Simulation summary

NaCdAuO2 (I4mm) was studied in r2SCAN+rVV10, where its formation energy equals -1.01 eV/atom.
MnCoSn4 (P4/nbm) was studied in r2SCAN, where its formation energy equals 0.05 eV/atom.
Within r2SCAN, Mn2FeGe3 (Cmmm) is found to have a formation energy of -0.08 eV/atom.
Within r2SCAN, defect chalcopyrite HgAl2Se4 (I-4) is found to have a formation energy of -0.83 eV/atom.
LiYZr2O6 (Pmn2_1) was studied in r2SCAN, where its formation energy equals -3.48 eV/atom.
Al3VO6 (C2) was studied in r2SCAN+U, where its formation energy equals -3.16 eV/atom.
Within r2SCAN+rVV10, B2H5Cl (P21) is found to have a formation energy of -0.23 eV/atom.
NbRhSn (P6_3/mmc) was studied in PBE, where its formation energy equals -0.36 eV/atom.
Within r2SCAN+U, MnSnF6 (R-3) is found to have a formation energy of -2.85 eV/atom.
Within r2SCAN, Ti4NiBi2 (I4/mcm) is found to have a formation energy of -0.34 eV/atom.
Within r2SCAN+rVV10, Fe(OH)2Cl (C2/m) is found to have a formation energy of -1.24 eV/atom.
Li3Sc3Te2O12 (R3) was studied in r2SCAN+rVV10, where its formation energy equals -2.50 eV/atom.
Within PBE, TaReCo (Imma) is found to have a formation energy of -0.19 eV/atom.
Within r2SCAN, Na2PbCl4 (I4/mmm) is found to have a formation energy of -1.75 eV/atom.
beta-CoAl was studied in PBE, where its formation energy equals -0.59 eV/atom. In the lab, CoAl (Pm-3m) shows a formation enthalpy of -110 kJ/mol.
GdRhWO6 (P-31c) was studied in r2SCAN+U, where its formation energy equals -2.35 eV/atom.